Calculated properties

formula; space group; case; theory; result
MgLa6Al; P4/mmm; Sn substituting for Mg, 1 in 4; PBEsol; "lattice constant a 4.939 Å; lattice constant c 9.897 Å; mean distance from the doped site to its 12 nearest neighbours 3.483 Å; change in volume per atom -0.523 %"
NiSi2Ti; P4/mmm; -; PBE; "lattice constant a 3.812 Å; lattice constant c 3.536 Å"